{"formula": "cubic SrF2", "sg": "Fm-3m", "xc": "PBE0", "highest Γ-point phonon frequency including LO-TO splitting [cm-1]": 383, "longitudinal-optical (LO) phonon frequency at the Brillouin zone center [cm-1]": 383, "expt.": "zone-centre LO phonon 381 cm⁻¹ (fluorite, 298 K)"}
{"formula": "Pt1 Se2", "sg": "P-3m1", "xc": "HSEsol", "highest Γ-point phonon frequency including LO-TO splitting [cm-1]": 245}
{"formula": "spinel ZnFe2O4", "sg": "Fd-3m", "xc": "RPBE", "highest Γ-point phonon frequency including LO-TO splitting [cm-1]": 578}
{"formula": "rock-salt AgF", "sg": "Fm-3m", "xc": "optB88-vdW", "remark": "the same as without the splitting, since it is a metal in optB88-vdW", "highest Γ-point phonon frequency including LO-TO splitting [cm-1]": 182, "expt.": "zone-centre LO phonon 9.6 THz, or 320 cm⁻¹ (NaCl structure)"}